Computed values

HSE06@PBE predicts that hexagonal NNaSn (P63mc, No. 186) has a calculated band gap of 1.66 eV.